Computed values

Task: estimate the DFT (PBEsol) result for Zn substituting for Ru at the Σ3 (112)[1-10] symmetric tilt grain boundary in CsCl-type RuAl (1.15 solute atoms per nm²) (remark: not checked against measurements).
Answer: lowest segregation energy relative to the same kind of site in bulk RuAl (negative if bound) -0.37 eV